DFT results

zinc-blende InSb, point defect Li_In
functional: r2SCAN+rVV10
lithium Bader net charge at a total defect charge of -2: 0.84 e

SrTiO3(001) (tetragonal, TiO2-terminated), starting from the bare surface, with 7.4 O per square nanometre exchanged for 2 F apiece, reaction O(surface) + F2(g) → 2 F(surface) + 1/2 O2(g), 1.21 nm^2 surface supercell
functional: rev-vdW-DF2//r2SCAN+rVV10
remark: not checked against measurements; a rebuilt layer, which a real surface needn't reach; the slab may be too thin
mean differential reaction energy over the range from zero to this coverage: -4.96 eV

amorphous In3GaZn2O8 with an amorphous HfO2 overlayer, Hf atom (bonded to 6 O at 1.98 to 2.30 Å; 3.4 Å from the defect's centre; at the interface) at an O vacancy with added 2 H (charge +4; 0.7 Å into the amorphous HfO2 from the interface) in a stack
functional: r2SCAN ΔSCF on HSE06 geometries
remark: atoms' shifts narrowly missed their lab check; one small model of the interface; includes a wider rearrangement of the stack; the passivant doesn't stay bonded at the defect; the frozen core made Hf's shifts 21% too large in test molecules
ΔE_B(Hf 4f) relative to the same atom in the defect-free system: 0.65 eV

C (Fd-3m), interstitial Fe, charge +1, 1 unpaired electron
functional: r2SCAN + T-matrix
remark: not checked against measurements; leaves out scattering by the defect's spin or reorientation
lowest phonon scattering resonance frequency (sharp or broad) from phase-shift analysis: 7.5 THz

AbC BaC-stacked ZrSSe on PtSe2, with ZrSSe ordered S-Zr-Se from the bottom, stacking listed bottom to top, anions in uppercase, layers strained to a common in-plane lattice constant
functional: DFT (LDA)
remark: not checked against measurements
VBM relative to the vacuum level above: -5.866 eV
CBM energy referenced to the top-surface vacuum level: -5.485 eV

amorphous ZrO2, reaction Zr-O + H2S → Zr-SH + H-O of one molecule with one Zr-O bond, at one 2.04 Å bond picked as typical, with the attacked Zr bonded to 6 O, and the leaving O to 3 Zr at angles of 106° and 142° to the bond
functional: r2SCAN+rVV10
remark: this method missed its lab check on reaction energies; a learned potential made the glass; other bonds change too; the search is unsure in glasses with a metal; the attacked bond doesn't fully break
ΔG of reaction at 25 °C, 1 bar per gas: 2.19 eV
ΔG of reaction at 400 °C, 1 bar per gas: 2.88 eV
ΔG of reaction at 900 °C, 1 bar per gas: 3.77 eV

amorphous In2O3, O atom (bonded to 4 In; 3.35 Å from the defect) at an O vacancy (charge +2; the missing O was bonded to 4 In; nearest metals In at 2.4 Å, In at 2.4 Å, In at 2.4 Å, In at 2.5 Å and In at 3.1 Å)
functional: LAK on r2SCAN geometries
remark: such values missed their lab check; a learned potential made the glass
¹⁷O quadrupole coupling C_Q (eQV_zz/h): 1.96 MHz

Mg5 cluster adsorbed on clean RuO2(110), best structure from the search, no reaction with the substrate
functional: r2SCAN+rVV10
remark: this method missed its lab check; a larger cell may hold a lower, longer shape; rests on an intact structure that is metastable against reacting with the surface; the slab's magnetism may be an artefact
energy gain per atom on clustering of isolated adatoms (positive if clustering is favorable): -0.22 eV
energy required to detach a single atom from the cluster onto the bare surface as an isolated adatom: -0.78 eV
energy per atom relative to the bulk metal: -1.49 eV
cluster binding energy per atom with respect to atoms in vacuum (> 0 if bound): 3.31 eV
energy required to break up into separate 3- and 2-atom clusters on the surface: -0.72 eV